According to r2SCAN meta-GGA, tetragonal K1 La1 O6 Tc2 (P4/mmm) has a ρ of 6.28 g/cm3, an E_hull (compound itself excluded from the hull) of -65 meV/atom and an atomization energy per atom of 5.76 eV atom⁻¹.
At the r2SCAN+rVV10 level, CuSiO3 (Pmma) shows a ρ of 4.14 g/cm3, an E_hull (compound itself excluded from the hull) of 51 meV/atom and an atomization energy per atom of 5.60 eV atom⁻¹.
At the r2SCAN meta-GGA level, CaHgGe (P63mc) shows a ρ of 7.46 g/cm3, an E_hull (compound itself excluded from the hull) of -2 meV/atom, an atomization energy per atom of 2.69 eV atom⁻¹ and a D(EF) of 0.04 per eV per atom.
According to r2SCAN meta-GGA, orthorhombic F1 Li2 N2 Ta1 (Pmmn) has a ρ of 6.88 g/cm3, an E_hull (compound itself excluded from the hull) of 26 meV/atom and an atomization energy per atom of 5.48 eV atom⁻¹.
According to HSEsol, monoclinic La2 Sn1 Te3 (P2_1/m) has a ρ of 7.02 g/cm3 and an E_hull (compound itself excluded from the hull) of 44 meV/atom.
At the r2SCAN+D4 level, NbTe2 (P-3m1) shows a ρ of 6.84 g/cm3, an E_hull (compound itself excluded from the hull) of -52 meV/atom and a D(EF) of 0.33 per eV per atom. In the lab, NbTe2 (hexagonal) shows a density of 7.6 g/cm³ (298 K).
According to r2SCAN meta-GGA, Tl2TeCl6 (Fm-3m) has a ρ of 4.76 g/cm3, an E_hull (compound itself excluded from the hull) of -42 meV/atom and an atomization energy per atom of 2.55 eV atom⁻¹.
At the r2SCAN meta-GGA level, tetragonal Ni1 O2 Rb1 (I-42d) shows a ρ of 4.59 g/cm3, an E_hull (compound itself excluded from the hull) of 75 meV/atom and an atomization energy per atom of 4.02 eV atom⁻¹.